First-principles data

Crystal  Symmetry  System  Method  Remark  Result
bixbyite indium oxide  Ia-3  As_i center, N_defect = 1e20 cm^-3, charge state +3, free-carrier scattering omitted  HSE06 (partly with r2SCAN force constants) + T-matrix and Boltzmann transport  the same calculation in r2SCAN missed its lab check on dopants that give free carriers; the defect's scattering is probably a little low; rough, as an atom is too loosely held to be harmonic  mode-averaged phonon-defect scattering rate at 0.5 THz with only the interatomic force constants (IFCs) perturbed 820 ns⁻¹; mode-averaged phonon-defect scattering rate at 1 THz with only the interatomic force constants (IFCs) perturbed 54 ns⁻¹; mode-averaged phonon-defect scattering rate at 1.5 THz with only the interatomic force constants (IFCs) perturbed 72 ns⁻¹; mode-averaged phonon-defect scattering rate at 2 THz with only the interatomic force constants (IFCs) perturbed 150 ns⁻¹; mode-averaged phonon-defect scattering rate at 3 THz with only the interatomic force constants (IFCs) perturbed 150 ns⁻¹; mode-averaged phonon-defect scattering rate at 4 THz with only the interatomic force constants (IFCs) perturbed 140 ns⁻¹
a-Si3N4 with 4.3 NH2/nm² and 4.3 NH/nm²  -  reaction N-H* + MoCl5 → N-MoCl4* + HCl at a full inhibitor layer of butylamine (bound by BuNH2 → C4H11N*; 1.7 per nm²), less one molecule per cell,, slab cell with a surface area of 1.16 nm²  optB88-vdW//r2SCAN+rVV10  not checked against measurements; its edge-sharing tetrahedra may be unusually reactive; one patch of a glass that a learned potential made; the slab has a lower form  reaction energy to the adsorbed products, relative to the separated reactants -1.88 eV
SiF2CH3* → SiFCH3* + F* on the Si-terminated tetragonal WSi2(112) surface  -  -  RPBE//rev-vdW-DF2  no saddle, as the path falls straight to the products  barrier along the proposed path, relative to the adsorbed reactant 0.58 eV
the gas-phase oxidative addition Ir(acac)(CO) + N2H4 → Ir(acac)(NH2)2(CO)  -  acac: acetylacetonate  transition-state theory with Eckart tunneling on ωB97M-V//ωB97X-D3(BJ)  this method missed its lab check on rates; spin-contaminated; may be far slower at low pressure  log10 rate constant (cm3 molecule-1 s-1, 100 °C, high-P limit) -16.3; log10 rate constant (cm3 molecule-1 s-1, 200 °C, high-P limit) -15.9; log10 rate constant (cm3 molecule-1 s-1, 300 °C, high-P limit) -15.6; log10 rate constant (cm3 molecule-1 s-1, 400 °C, high-P limit) -15.4